Calculated properties

PBEsol run on Si diffusion along the Σ11 (332)[1-10] symmetric tilt grain boundary in bcc Mo (remark: the same calculation in r2SCAN missed its lab check) finished: migration energy of the Si–vacancy pair on Mo sites along [1-10] = 1.99 eV, migration energy of the Si–vacancy pair on Mo sites along [11-3] = 1.74 eV, Em^[1-10] (Si interstitial/interstitialcy) = 2.36 eV, Em^[11-3] (Si interstitial/interstitialcy) = 1.88 eV
r2SCAN run on B3 AlP, point defect Au_Al (remark: this charge state isn't settled) finished: nearest-neighbour Au–P distance, charge state +1 = 2.39 angstrom, displacement of Au from the lattice site in charge state +1 = 0.13 angstrom, nearest-neighbour Au–P distance, charge state 0 = 2.40 angstrom, displacement of Au from the lattice site in charge state 0 = 0.17 angstrom